compound & symmetry & theory & average volume per atom [Å^3/atom] \\
\hline
Zn2Cd3SSe2Te2 & Cm & PET-OMat-S (machine-learned potential) & 28.7 \\
Y2AlGaO6 & R-3 & SevenNet-0 (machine-learned potential) & 10.9 \\